Simulation summary

Calculations on the (1 1 0) NiSi surface (space group Pmmn, orthorhombic) (8.8 Å film) with PBEsol yield a N(E) within ~0.2 eV of E<sub>F</sub> of 0.248 states/eV per atom.
With HSE06, we obtain for CuNi<sub>2</sub>Co<sub>4</sub> (space group P3m1, trigonal) (remark: doubtful: it includes the strain energy of another functional's geometry) an E<sub>f</sub> of 0.0 eV per atom.
Calculations on SrPb<sub>3</sub>O<sub>4</sub> (space group Cmmm, orthorhombic) with r2SCAN+rVV10 yield a cell volume per atom of 17 Å³/atom.
With rev-vdW-DF2, we obtain for a freestanding sheet of W<sub>4</sub>NbS<sub>5</sub>Se<sub>5</sub> (space group Cm, monoclinic) (1 layer) (remark: doubtful: the average over energy may be far from the value at the Fermi level itself, and can even change the other way) a N(E) within ~0.2 eV of E<sub>F</sub> of 0.302 states/eV per atom.
Calculations on Se<sub>Cl</sub> in AuAgCs<sub>2</sub>Cl<sub>2</sub>Br<sub>4</sub> (space group I4/mmm, tetragonal) (1 in 8) with r²SCAN yield a lattice constant a of 7.678 Å, a lattice parameter c of 11.33 Å, an average distance from the dopant site to its nearest neighbor of 2.421 Å and a ΔV<sub>atom</sub>/V<sub>atom</sub> of 0.797 %.
Calculations on P<sub>S</sub> (site 1 of 7) in ordered Hf<sub>0.5</sub>Zr<sub>0.5</sub>S<sub>1.75</sub>Se<sub>0.25</sub> (space group P3m1, trigonal) (1 in 28) with LDA (remark: doubtful) yield a net spin magnetisation per cell of 0.004 Bohr magnetons and a highest spin moment of any atom of 0.001 Bohr magnetons.
Calculations on SnInAg<sub>6</sub> (space group P-6m2, hexagonal) with r2SCAN+D3(BJ)-ATM+SOC (remark: doubtful) yield a N(E) within ~0.4 eV of E<sub>F</sub> of 0.250 states/eV per atom.
With r2SCAN+rVV10, we obtain for Al<sub>4</sub>Ag<sub>5</sub>Ni<sub>3</sub>Ti<sub>4</sub> (space group P-43m, cubic) a cell volume per atom of 15 Å³/atom.